Simulation summary

Compound	Space group	Case	Theory	Remark	Result
AlScO3 perovskite	-	substitutional Sn on the Sc site (Sn_Sc), 1 in every 8 substituted	vdW-DF-C09	doubtful: it includes the strain energy of another functional's geometry	substitution energy E_sub 7.11 eV
Co2BaSi2(101) slab	I4/mmm, #139	11.1 Å thick layer	GGA-PBEsol	-	theoretical band gap 0.00 eV
Mn2YbGe2(100) slab	I4/mmm, #139	7.8 Å thick layer	mBEEF	doubtful	work function Φ 4.03 eV
SnAsTe3	R3m, #160	nanosheet, N = 3 layers	r2SCAN+rVV10+SOC	-	D(E) averaged from about 0.2 eV below to about 0.2 eV above EF 0.453 states/eV per atom